Computed values

* bulk AlF3 in R-3c, etch reaction AlF3(s) + 3 CH3SH(g) → Al(SCH3)3(g) + 3 HF(g): ωB97M-V//r²SCAN+rVV10 (remark: only r2SCAN+rVV10 has a lab check's verdict) net reaction energy per atom removed 5.55 eV
* solid ZrF$_{4}$ in C2/c, etch reaction ZrF4(s) + 3 HBr(g) → ZrFBr3(g) + 3 HF(g): ωB97M-V//r²SCAN+rVV10 (remark: only r2SCAN+rVV10 has a lab check's verdict) net reaction energy per atom removed 3.26 eV
* fluorinated α-Al$_{2}$O$_{3}$ (0001) surface with an F coverage of 10.2 nm⁻², reaction Al* + 3 F* + 2 H(Me2amd)(g) → Al vacancy + AlF(Me2amd)2(g) + 2 HF(g) (Me2amd = N,N'-dimethylacetamidinate) at a top Al atom (originally bonded to 3 F and 3 O), in a rebuilt form of the surface, 1.37 nm² cell: rev-vdW-DF2//r²SCAN+rVV10 (remark: r2SCAN+rVV10 missed its lab check on which materials etch; the starting site has a lower form; the surface has many rebuilt forms, and lower ones may exist) net reaction energy per atom removed 4.27 eV